DFT results

DFT (PBEsol) predicts that Pt substituting for Ir in Hf3Ir2CuAl3 [P31m] (1 in 6) has an energy of substitution of -0.28 eV.
MACE-MPA-0 (machine-learned potential) predicts that Si replacing As (SiAs) in Ag3AsSe4 [P-43m, no. 215] (1 in 4) has an energy of substitution of -1.20 eV.
r2SCAN+D3(BJ) gives O replacing N (ON) in Ba2NH [R3m, no. 160] (1 in 7) (remark: doubtful: it includes the strain energy of another functional's geometry) an energy of substitution of -3.43 eV.
hybrid DFT (HSE06) gives P substituting for N in Ga4NAs2Sb [I-4] (1 in 4) (remark: doubtful: it includes the strain energy of another functional's geometry) an energy of substitution of -0.72 eV.